Calculated properties

crystal; space group; theory; remark; alloy formation enthalpy from the P6/mmm parent compounds MgB₂ and CdB₂ [meV atom⁻¹]
ordered Mg₀.₂₅Cd₀.₇₅B₂; P6/mmm, No. 191; DFT (LDA); doubtful: it includes the strain energy of another functional's geometry; 3.694